{"compound": "3C-silicon carbide", "space_group": "F-43m", "system": "C-site In (In_C), charge +1, 2 unpaired electrons, no free-carrier scattering", "method": "PBEsol (partly with r²SCAN force constants) + T-matrix and Boltzmann transport", "remark": "the same calculation in r2SCAN missed its lab check on dopants that give free carriers; the defect's scattering is probably a little low; leaves out scattering by the defect's spin or reorientation; may not be converged in the phonon mesh; rough, as its electronic state depends on the k-points", "κ_lat(300 K) at a defect concentration of 1×10¹⁷ cm⁻³ [W/m·K]": 478, "lattice component of the thermal conductivity at 300 K with 1 × 10¹⁸ defects per cm³ [W/m·K]": 449, "lattice heat conductivity for 1 × 10¹⁹ defects per cubic centimeter at 300 K [W/m·K]": 321, "k_ph (300 K, defect conc. 1e20 cm⁻³) [W/m·K]": 130}